RPBE//rev-vdW-DF2 run on elementary step HCOOH* → COOH* + H* on Mo(321) precovered with 2.4 cyclopentadienyl groups per nm², A = 1.67 nm² (remark: the layer has a lower arrangement that the search missed; the barrier may be far too high, as the path may not begin at the reactant's lowest pose) finished: activation barrier from the adsorbed reactant = 0.56 eV, reverse activation barrier from the separately adsorbed products = 0.98 eV
rev-vdW-DF2 run on Mn_6 cluster on 1L-MoTe2, prior to any reaction with the substrate (remark: the same calculation in r2SCAN+rVV10 missed its lab check; rests on an intact structure that is metastable against reacting with the surface; its magnetic state differs between methods) finished: energy of the heaped or upright form less the flat-lying form = -0.74 eV
harmonic transition-state theory on r²SCAN+rVV10//rev-vdW-DF2 run on the reaction Rh(acac)(CO)2* → Rh(CH3C(O)CHC(CH2)O)(CO)2* + H* on Rh(100), acac: acetylacetonate (remark: the same calculation in rev-vdW-DF2 missed its lab check on barriers) finished: log10 of the forward rate constant in s⁻¹ (200 °C) = 9.1, log10 of the forward rate constant in s⁻¹ (300 °C) = 9.9, log10 of the forward rate constant in s⁻¹ (400 °C) = 10.4, log10 of the backward rate constant in s⁻¹ (300 °C, per site at unit coverages) = 6.5, log10 of the reaction probability per collision from the gas (300 °C) = 0.0
PBE0-D3(BJ)/SMD//B3LYP-D4 with no outer waters and a literature proton hydration energy run on aqueous half-reaction [Cu(NH3)(H2O)5]³⁺ + e⁻ ⇌ [Cu(NH3)(H2O)4]²⁺ + H2O (remark: the same calculation in ωB97M-V/SMD missed its lab check; the method's mean absolute error on like measurements is 0.38 V) finished: standard reduction potential vs SHE = 3.20 V
DD-PBE0 on HSE06 geometries run on m-hafnia, point defect Br_O, charge +2, spin 1/2, on the O site with 3 Hf at a mean 2.08 Å, about C1 symmetry, nucleus: Hf with 7 O at 2.04 to 2.30 Å, 2.12 Å from the atom with the most spin (remark: this charge is never the stable one; the isotropic part lacks core polarization) finished: isotropic ¹⁷⁷Hf hyperfine coupling a = -14.6 MHz, axial ¹⁷⁷Hf hyperfine coupling b (A∥ = a + 2b) = -0.60 MHz
r²SCAN run on amorphous phase of In-Ga-Zn-O with 2:1:3 cation stoichiometry, O atom (bonded to 4 Zn; 3.06 Å from the defect) at an O vacancy (charge 0; the missing O was bonded to 1 Ga and 3 Zn; nearest metals Ga at 1.6 Å, Zn at 1.7 Å, Zn at 1.9 Å, Zn at 2.4 Å and Zn at 3.4 Å) (remark: such values missed their lab check; a learned potential made the glass) finished: quadrupole coupling C_Q of ¹⁷O = -2.52 MHz, field-gradient asymmetry η = 0.69
r²SCAN run on Mg-substituted Pbca Hf0.5Zr0.5O2 (antipolar orthorhombic), Mg/(all cations) = 6.25%, compensating O vacancy site fraction = 3.12%, in-plane cell vectors of the polar phase's (001) plane scaled by 0% biaxial strain, own orientation of lowest energy, one special quasi-random Hf15Zr15Mg2O62 cell (remark: not checked against measurements) finished: shortest edge of the pseudocubic cell = 5.056 Å, middle edge of the pseudocubic cell = 5.086 Å, longest edge of the pseudocubic cell = 5.236 Å
r²SCAN-D4/SMD//B3LYP-D4 run on the aqueous cleavage of the Si-O bond of Si(OH)2F-OSi(OH)3 (a cluster model of SiO2) by acid hydrolysis with H3O⁺, 6 further explicit waters, etchant at 1 mol/L, associative path (remark: this method missed its lab check; probably too high, as the hydronium must stay beside the bond) finished: Gibbs energy barrier at 25 °C (largest rise from the reactants or any minimum reached first) = 52.1 kJ/mol, log10 of the Eyring rate per bond in s⁻¹ (25 °C, 1 mol/L of etchant) = 3.7